Simulation summary

- formation of cyclo[CCCH₂CH₂CHCHCH₂CH₂]* and H* from cyclo[CCH₂CH₂CHCHCH₂CH₂CH]* on the Ru(0001) facet: r2SCAN+rVV10//rev-vdW-DF2 (remark: not checked against measurements) energy change of the surface reaction, each species adsorbed on its own -0.59 eV
- a 4-layer stack of MoSi2N4 in AbBcBbA BcCaCcB CaAbAaC AbBcBbA stacking, sites lettered from the bottom, anions in capitals: rev-vdW-DF2 (remark: not checked against measurements) a (constrained to the monolayer lattice constant aML) 2.903 Å, Eb per interface 22.92 meV Å⁻², Δφ (electrostatic potential in vacuum, above minus below) 410.8 mV, 2D sheet polarization normal to the plane (positive toward the top) 3.637 pC/m
- pristine p(2×2)-reconstructed Ge(100) with buckled dimers, surface Ge atom (bonded to 3 Ge, and to Cl of the adsorbate; 0.5 Å below the adsorbate-free surface's top heavy atom) beside reacted ClF3 (split into Cl (on Ge) and 3 × F (on Ge)), coverage 0.78 × 10¹⁴ cm⁻²: r2SCAN on r2SCAN+rVV10 geometries (remark: other products may be lower) Bader atomic charge q(Ge) in the electronic ground state 0.47 e, final-state partial charge on Ge from Bader analysis, including the charge of the core hole 0.21 e
- layered hexagonal (flat-constrained) GaN anion-doped with O on 6.25% of anion sites and charge-compensated by vacancies on 2.08% of cation sites, σ = 0, Ga₄₇N₄₅O₃ supercell: PBEsol (remark: not checked against measurements) a 3.310 Å, unit-cell edge c 4.695 Å
- hydroxylated monoclinic ZrO2(-111), with 4.5 bridging OH per nm², S atom (in C4H9S; bonded to C, and to Zr of the surface; accepting an H bond from O) of reacted BuSH (split into C4H9S (on Zr) and H (on O)), coverage 0.75 per nm²: r2SCAN on r2SCAN+rVV10 geometries (remark: other products may be lower) Bader atomic charge q(S) in the electronic ground state -0.60 e, final-state partial charge on S from Bader analysis, including the charge of the core hole -0.33 e, number of electrons gained by the adsorbate on core-hole formation from Bader analysis, which overestimates the charge transfer 0.30
- breakup of the free negative ion RhO₂⁻ into RhO and O⁻ fragments: ωB97M-V//ωB97X-D3(BJ) (remark: not checked against measurements; unsure, as CCSD(T) disagrees) D(0 K) 4.99 eV
- the Al vacancy on Al/Cu-terminated C2/m CuAl(20-1), top atoms shifted to the lowest form found in the cut's own cell, cell with β = 125°: RPBE + transition-state theory with r2SCAN vibrations (remark: the same calculation in r2SCAN missed its lab check on pure metals' adatoms; its lowest form is Cu vacancy plus Cu on Al's site; this form of the face wouldn't be stable in equilibrium) base-10 logarithm of the defect diffusion coefficient (cm²/s) parallel to [0-10] at 300 °C -6.8, log10 [δ_sD_s (cm³/s)] along [0-10], 100 °C, stoichiometric compound -21.2, log10 [δ_sD_s (cm³/s)] along [0-10], 300 °C, stoichiometric compound -17.3, log10 [δ_sD_s (cm³/s)] along [0-10], 400 °C, stoichiometric compound -16.2
- indium-doped wurtzite AlN (8.33% of cation sites), biaxially strained (-2%) (0001) film, single Al₄₄In₄N₄₈ SQS, coherent polarization reversal through the layered hexagonal phase: r2SCAN+rVV10 V‡ per cation site 19.10 Å³, c/a ratio at the transition state 1.516, calculated VBM–CBM gap (at the transition state) 3.64 eV